DFT (r2SCAN) predicts that Li substituting for Au in TiAu4 (C2/m) (1 in 24) has an energy of substitution of -0.67 eV. DFT (r2SCAN) predicts that CdSn5Te5Se (Cm) has a density of 6.268 g/cm3, a mean nearest-neighbour distance of 2.956 Å, a lattice parameter a of 7.873 Å, a b of 13.19 Å, a cell length c of 7.729 Å and a lattice parameter β (conventional cell) of 110.1 degrees. HSE06+D3 gives AsP3Se6 (Cm) a cell volume per atom of 23.1 Å³/atom. DFT (LDA) gives a (100) slab of Al2Ga2Mn3 (C2/m) (film thickness 12.1 Å) an average DOS within approximately ±0.2 eV of the Fermi level of 0.707 states/eV per atom, a spin polarisation near the Fermi level of -33.89 % and a maximum local spin moment of 3.591 Bohr magnetons. AM05 gives a neutral H interstitial in LiO (P42/mnm) (32-atom cell, Li-rich) (remark: doubtful: it includes the strain energy of another functional's geometry) a defect formation energy of -0.71 eV. PET-OMat-S+D3(BJ) (machine-learned potential) gives a neutral K vacancy in K2TeBr4I2 (C2/m) (36-atom cell, from the pure elements) a defect formation energy of 3.85 eV. MS-PBEl gives a sheet of TaWS4 (Pmmn) (3 layers) a work function Φ of 5.87 eV. hybrid DFT (HSE06) predicts that Nb2NiAl3 (P63/mmc) has an average DOS within approximately ±0.4 eV of the Fermi level of 0.322 states/eV per atom.